Computed values

underdense amorphous InGaZnO4 of density 4.75 g/cm³, metal with a share of the trapped electrons at an O vacancy (charge 0) / DFT (r2SCAN) (remark: such values missed their lab check, which had only other elements; a learned potential made the glass; some sites aren't minima in HSE06; some sites include a lasting rearrangement of the glass) / size of the quadrupole coupling C_Q of ¹¹⁵In (mean over 32 sites where that is In): 255 MHz / size of the quadrupole coupling C_Q of ¹¹⁵In (lowest of 32 sites where that is In): 112 MHz / size of the quadrupole coupling C_Q of ¹¹⁵In (highest of 32 sites where that is In): 445 MHz / scatter (1σ) of the size of the quadrupole coupling C_Q of ¹¹⁵In (over 32 sites where that is In): 90 MHz / size of the quadrupole coupling C_Q of ¹¹⁵In (mean over the 15 sites where it's bonded to 3 O): 290 MHz / size of the quadrupole coupling C_Q of ¹¹⁵In (mean over the 15 sites where it's bonded to 4 O): 221 MHz
monoclinic HfO2, Mg(Hf)–V(O) pair, charge +1, spin 1/2, on the O site with 3 Hf at a mean 2.08 Å, about C1 symmetry, nucleus: Mg with 6 O at 2.07 to 2.18 Å, part of the defect, 2.18 Å from the atom with the most spin / hybrid DFT (HSE06) (remark: this charge is never the stable one) / quadrupole coupling eQVzz/h of ²⁵Mg: -8.59 MHz / field-gradient asymmetry η: 0.74 / net spin on the atom (in its Voronoi cell): -0.003 electrons / net s spin on the atom (in its PAW sphere): -0.001 electrons / net p spin on the atom (in its PAW sphere): -0.001 electrons